compound  system  method  remark  result
(10-10)-oriented AlN with one Al–OH bond per surface Al and one N–H bond per surface N  etch step *NH + HBr(g) → Br (held as an anion, near the surface but with no covalent bond to it) + *NH-H (HBr splitting its H-Br bond), 0.93 nm² surface cell  r2SCAN+rVV10  other bonds change too; the surface is metastable, as it has a lower form  zero-point correction to the reaction energy (from the separated reactants to the product) 0.12 eV
F/Si0.5Ge0.5(100)-(2×1) at a coverage of one F on each dimer atom  etch step (*Ge)(*Si)(*SiF)GeF + H(g) → (*Ge)(*SiF)GeHF + *Si• (H• breaking the Ge-Si back bond, from the Ge side), at a site with one Ge that starts bonded to F at 1.75, Si at 2.40, Si at 2.47 and Ge at 2.44 Å, whose 2.40 Å bond breaks, 1.22 nm² cell  r2SCAN+rVV10  one random arrangement of the alloy  zero-point correction to the reaction energy (from the separated reactants to the product) 0.19 eV
amorphous Si3N4 terminated with 4.3 F atoms and 4.3 NH groups per nm²  etch step F2(g) → F (on a further H) + F (on a further Si), with the surface's N-Si and Si-N and N-H and Si-N parted, which frees HF, with the surface's N-Si, N-Si and N-N formed (the first reaction of F2 near the Si-N back bond (to *NH) of (*N)2(*NH)SiF), at a site with one Si that starts bonded to F at 1.59, N at 1.69, N at 1.80 and N at 1.84 Å, 1.16 nm² cell  r2SCAN+rVV10  its edge-sharing tetrahedra may be unusually reactive; one patch of a glass that a learned potential made; one site of one small amorphous model; other bonds change too; the surface is metastable, as it has a lower form  zero-point correction to the reaction energy (from the separated reactants to the product) 0.02 eV
a-Si2N2O with coverages of 1.7 nm⁻² for NH2, 3.4 nm⁻² for OH and 3.4 nm⁻² for NH  etch step (*N)(*O)2Si(NH2) + HF(g) → (*O)2SiF(NH2) + *NH (HF breaking the Si-N back bond), fourfold-coordinated Si, initially 1.63/1.64 Å from its O neighbors and 1.71/1.72 Å from its N neighbors, 1.72 Å bond dissociates, 1.18 nm² simulation cell  r2SCAN+rVV10  its edge-sharing tetrahedra may be unusually reactive; one patch of a glass that a learned potential made; one site of one small amorphous model; the surface is metastable, as it has a lower form  zero-point correction to the reaction energy (from the separated reactants to the product) 0.15 eV
α-cristobalite SiO2(101) surface with 4.9 single silanol groups/nm²  reaction O-GeI3* + H → O-GeI2* + HI (ligand's removal by a hydrogen atom; following O-H* + GeI4 → O-GeI3* + HI; the grafted Ge is bonded to one O of the surface), 1.63 nm² supercell  r2SCAN+rVV10  -  zero-point correction to the reaction energy (from the separated reactants to the separated products) 0.11 eV
Y2O3 (bixbyite), (111) surface, no adsorbates  ligand transfer O* + SiF4 → O-SiF3* + F*, which hands F to a top Y atom (originally bonded to 5 O), 1.94 nm² surface cell  r2SCAN+rVV10  the ligand ends on another atom  zero-point correction to the reaction energy (from the separated reactants to the product) 0.01 eV
Ge(100)-(2×1), with one F on each dimer atom  etch step (*Ge)2GeF2 + Cl(g) → (*Ge)GeClF2 + *Ge• (Cl• breaking the Ge-Ge back bond; once the site has reacted with 1 F2), 1.28 nm² cell  r2SCAN+rVV10  its electronic state is in doubt; without the halogen atom's spin-orbit coupling  zero-point correction to the reaction energy (from the separated reactants to the product) 0.02 eV
amorphous InGaZnO4 with 6.9 OH per nm²  reaction OH* + HCOOH → O2CH* + H2O (surface group's replacement), 1.16 nm² cell  r2SCAN+rVV10  one patch of a glass that a learned potential made  zero-point correction to the reaction energy (from the separated reactants to the separated products) -0.08 eV
H-terminated Si(110) (one H per surface Si atom)  etch step (*Si)(*SiH)2Si• + F2(g) → (*Si)(*SiH)2SiF + F(g) (the dangling bond taking F from F2), 1.25 nm² surface cell  r2SCAN+rVV10  other bonds change too  zero-point correction to the reaction energy (from the separated reactants to the separated products) 0.01 eV
amorphous Nb2O5  reaction Nb-O + HCl → Nb-Cl + H-O of one molecule with one Nb-O bond, at one 1.87 Å bond picked for a low product, with the attacked Nb bonded to 5 O, and the leaving O to 2 Nb at an angle of 111° to the bond  r2SCAN+rVV10  a learned potential made the glass; other bonds change too; the molecule splits at another bond first; the attacked bond doesn't fully break  zero-point correction to the reaction energy (from the free gas and the empty glass) 0.16 eV
six-coordinate site of α-AlF3(01-12)  ligand transfer F* + AlCl(CH3)2 → CH3* + AlFCl(CH3), which hands CH3 to a top Al atom (originally bonded to 6 F; already with 1 CH3 in place of as many F), 1.92 nm² surface cell  r2SCAN+rVV10  the product has a lower form  zero-point correction to the reaction energy (from the separated reactants to the separated products) 0.00 eV
otherwise clean GaP(001) with the 2×4 mixed-dimer reconstruction  reaction Cl* + H* → HCl(g) (recombinative desorption) at the two atoms of one dimer (Ga-Cl and P-H), 2.36 nm² supercell  r2SCAN+rVV10  -  zero-point correction to the reaction energy (to the separated products) -0.06 eV